First-principles data

When N2H4 adsorbed on Ru(0001) with an O precoverage of 5.9 nm⁻² (slab cell with a surface area of 1.02 nm²) is calculated with r²SCAN+rVV10//rev-vdW-DF2 (remark: the same calculation in rev-vdW-DF2 missed its lab check on clean surfaces), the ΔE_ads relative to the clean surface (positive = weaker adsorption) is -0.08 eV.